Computed values

* α-quartz SiO2 (P3_221), O vacancy defect (v_O), net magnetization 1 μB (q = +1), 0 μB (q = 0), metastable geometry for q = +1: HISS (remark: one charge is never the lowest (negative U)) mass-weighted displacement ΔQ between the charge states (+1/0) 2.82 amu^½ Å, largest displacement of an atom between the charge states (+1/0) 0.30 Å
* elementary step MoO2Br2* + Si* → MoO2Br* + SiBr* on Mo(321): optB88-vdW//rev-vdW-DF2 (remark: this method puts whole depositions too far uphill) reaction energy (each species adsorbed separately) 1.51 eV
* C (Fd-3m), substitutional Pt impurity (Pt_C): G0W0@r²SCAN + r²SCAN relaxation energies (remark: spin-orbit coupling matters here, and is left out; less sure for a partly filled d or f shell; the host's gap may be too narrow; not converged with the cell's size; not checked against measurements) transition level above valence band (+1/0) 2.86 eV
* gas-phase ion-pair dissociation e⁻ + RuOF → RuO⁺ + F⁻ + e⁻: B2GP-PLYP-D3(BJ)//ωB97X-D3(BJ) (remark: not checked against measurements; a ground state's spin is unsure; spin-contaminated) thermochemical threshold energy at 0 K 9.75 eV
* InGaZnO4 (P2/m), Sn-vacancy pair (Sn_In–v_In), Ga and Zn ordered in rows, charge -2, on the In site with 6 O at 2.15 to 2.21 Å and the In site with 6 O at 2.17 to 2.23 Å, atom: O with 1 Zn at 1.92 Å, 1 Sn at 1.99 Å and 1 In at 2.11 Å, 2.0 Å from the defect: HSE06 ΔSCF on r²SCAN geometries (remark: such values missed their lab check) core-level O 1s binding-energy shift (relative to the same site in the perfect crystal) -0.94 eV, core-level O 1s binding-energy shift (relative to the mean over O's sites in the perfect crystal) -1.18 eV
* CH3C(CH2)NH2 adsorbed on Al/Ni-terminated NiAl(110): optB88-vdW//rev-vdW-DF2 (remark: the same calculation in rev-vdW-DF2 missed its lab check) adsorption energy (negative if bound) -0.97 eV, formation energy (against CH4(g), NH3(g) and H2(g)) 2.25 eV
* (0001)-oriented β-phase Si3N4 with surface densities of 6.0 F/nm² and 6.0 NH/nm², onto which 1.3 HF/nm² have then adsorbed, 1.50 nm² surface cell: r²SCAN+rVV10 (remark: a rebuilt layer, which a real surface needn't reach; from a provisional projection) mean ICOHP of the intact back bonds to N before the modification (surface Si bonded to 1 F of the added atoms) -8.06 eV, mean ICOHP of the intact back bonds to N after the modification (surface Si bonded to 1 F of the added atoms) -8.40 eV
* bond cleavage in Ta(CH3)3Cl2* yielding Ta(CH2)(CH3)2Cl2* + H* on ε-TaN(10-11) terminated by N atoms: harmonic transition-state theory on RPBE//rev-vdW-DF2 (remark: it probably has a faster way to split) log10 of the forward rate constant in s⁻¹ (200 °C) 9.8, log10 of the forward rate constant in s⁻¹ (300 °C) 10.4, log10 of the forward rate constant in s⁻¹ (400 °C) 10.8, log10 of the backward rate constant in s⁻¹ (300 °C, per site at unit coverages) 0.3, log10 of the reaction probability per collision from the gas (300 °C) 0.0
* polar orthorhombic (Pca21) HfO2 with Y on 6.25% of the cation sites and Ta on 6.25% of the cation sites, (001) film, -2% biaxial strain, Hf28Y2Ta2O64 SQS cell, single domain, axis 1 = long axis, axis 3 ∥ P (fluorite reference): PBEsol (remark: not checked against measurements) elastic constant C44 91 GPa, elastic constant C55 100 GPa, elastic constant C66 147 GPa
* W on the Cu sublattice at the Σ5 (310)[001] symmetric tilt GB of θ-phase CuAl2, area per solute atom of 0.91 nm²: RPBE (remark: not checked against measurements) Rice-Wang change in the work of separation per solute atom (negative if embrittling) (solute left where the cleavage finds it) 0.45 eV
* bare monoclinic HfO2(-111), C atom (in C9H24HfN3; bonded to 3 H and C; C-C 1.52 Å) of the adsorbed product of the step Hf(NEtMe)4 → Hf(NEtMe)3* + NEtMe*, coverage 0.76 per nm²: HSE06 ΔSCF on r²SCAN+rVV10 geometries (remark: its lab check passed, but had no case like this; the product may have lower forms) core-level C 1s binding energy (from the vacuum level of the adsorbate-free surface, calibrated to one measured line) 290.19 eV
* layered hexagonal Al0.75Sc0.25N doped with 12.5 cat% B, held flat, zero external stress, random alloy modelled by one Al30Sc12B6N48 SQS: r²SCAN+rVV10 volume per cation site 20.81 Å³, c/a ratio 1.339
* nitrogen substituting for oxygen in amorphous indium gallium zinc oxide (In:Ga:Zn = 2:1:2), charge 0, with N bonded to Zn at 1.91 Å, Zn at 1.93 Å, In at 2.17 Å, In at 2.25 Å: r2SCAN (remark: a learned potential made the glass) Bader charge of that N -1.22 e
* monoclinic ZrO2, space group P21/c, doped with magnesium (3.12% of cation sites) and containing 1.56% compensating oxygen vacancies, 0% biaxial strain relative to the polar phase's (111) plane, lowest-energy orientation for this phase, one Zr31MgO63 SQS cell: r²SCAN+rVV10 (remark: not checked against measurements; the monoclinic phase is strongly distorted) shortest edge of the pseudocubic cell 5.096 Å, middle edge of the pseudocubic cell 5.183 Å, longest edge of the pseudocubic cell 5.378 Å
* gas-phase reaction HfCp2(OH)2 → HfCp2(OH) + OH: a collision-limit estimate on PBE0-D3(BJ) (remark: not checked against measurements) log10 of an upper bound on the high-pressure rate constant in s⁻¹ (200 °C) -30.8, log10 of an upper bound on the high-pressure rate constant in s⁻¹ (300 °C) -22.2, log10 of an upper bound on the high-pressure rate constant in s⁻¹ (400 °C) -16.1
* hydroxyl-terminated α-Al2O3(0001) (15.3 μ-OH/nm²), band of the bend of OH bonded to two Al (the 2nd highest in wavenumber of 3 such; 2 modes per cell) at the reacting site after the step O-H* + SiMe3(NMe2) → O-SiMe3* + HNMe2, cell area 1.4 nm²: r²SCAN+rVV10 (remark: not checked against measurements; the product may have lower forms; less sure, as it couples to atoms that were held) infrared intensity (per cell, field normal to the surface) 4.4 km/mol
* 4H-SiC, B-B pair (B_C–B_C), 4H polytype, charge +1, spin 1/2, on the quasi-cubic site of C and the quasi-cubic site of C, about C1 symmetry, nucleus: Si with 3 C at 1.88 to 1.89 Å and 1 B at 1.95 Å, 3.46 Å from the atom with the most spin: HSE06 (remark: probably depends on the cell's size) net spin on the atom (in its Voronoi cell) 0.013 electrons, net s spin on the atom (in its PAW sphere) -0.001 electrons, net p spin on the atom (in its PAW sphere) 0.007 electrons, net d spin on the atom (in its PAW sphere) 0.006 electrons
* W (Im-3m), H–vacancy complex, H neighboring 5 W, incl. vacancy formation, μ_H from H2(g): PBEsol on rescaled r²SCAN geometries (remark: not checked against measurements) solution energy (without zero-point energy) 2.96 eV
* bare Cu(111), reaction Hf(NMe2)4 → Hf(NMe2)3* + NMe2* (Hf(NMe2)4 = tetrakis(dimethylamido)hafnium) at a full inhibitor layer of ethanol (bound by EtOH → C2H5O* + ½ H2; 4.7 per nm²), 1.48 nm² cell: optB88-vdW//r²SCAN+rVV10 (remark: not checked against measurements; a product has no bond to the surface, and might desorb; includes a rearrangement of the surface; the inhibitors move aside, over an unknown barrier) reaction energy (from the separated reactants to the adsorbed products) -1.06 eV
* bare C54-TiSi2(001), MoOCl4 adsorbed, 1.57 nm² cell: optB88-vdW//r²SCAN+rVV10 (remark: not checked against measurements; a lower, reacted state exists; the slab has a lower form) molecular adsorption energy (negative if bound) -6.39 eV
* non-crystalline SiOCN with 11 atom % H (represented by Si40O40N18C10H14), reaction Si-N + HF → Si-F + H-N of one molecule with one Si-N bond, at one 1.72 Å bond picked as typical, with the attacked Si bonded to 2 O and 2 N, and the leaving N to 3 Si at angles of 118° and 118° to the bond, at the transition state: r²SCAN+rVV10 (remark: the glass is a bond-switching model; other bonds change too; the highest of 2 saddles; the attacked bond doesn't fully break) distance from the attacked Si to the leaving N 1.84 Å, distance from the attacked Si to the molecule's F 1.94 Å, distance from the molecule's F to the transferred H 2.07 Å, distance from the leaving N to the transferred H 1.04 Å
* Ni(NO3)3(H2O)3⁻ (aq), octahedral, triplet, ligand bound by 3 O; ligand, in any protonation state: nitrate: B3LYP-D4/C-PCM with no outer waters highest harmonic wavenumber 3795 cm-1
* SiHI3* dissociation to SiHI2* + I* over the hexagonal MoSi2(10-11) surface with Si termination: r²SCAN+rVV10//rev-vdW-DF2 (remark: the same calculation in rev-vdW-DF2 missed its lab check; the saddle is mainly another motion than the bond's breaking; further bonds break past the saddle) activation barrier from the adsorbed reactant 0.19 eV, energy of the transition state relative to the gas-phase reactant -0.52 eV
* the gas-phase reaction Ti(N(CH3)2)4 + Si(OH)(NH2)3 → Ti(OSi(NH2)3)(N(CH3)2)3 + HN(CH3)2, second reactant: a molecular model of a silanol on nitride; surface modeled: silicon nitride: ωB97M-V//ωB97X-D3(BJ) (remark: not checked against measurements) reaction enthalpy at 298 K -84.3 kJ/mol, Gibbs energy of reaction at 100 °C and 1 bar -79.3 kJ/mol, Gibbs energy of reaction at 200 °C and 1 bar -77.4 kJ/mol, Gibbs energy of reaction at 300 °C and 1 bar -75.3 kJ/mol, Gibbs energy of reaction at 400 °C and 1 bar -73.1 kJ/mol